Computed values

| compound | symmetry | theory | result |
|---|---|---|---|
| CoAlGe | Pnma | r2SCAN | mean Bader charge (Co) -1.31 e; mean Bader charge (Al) 1.93 e; mean Bader charge (Ge) -0.61 e |
| In2GaI3 | Immm | r2SCAN+rVV10 | mean Bader charge (In) 0.62 e; mean Bader charge (Ga) 0.56 e; mean Bader charge (I) -0.60 e |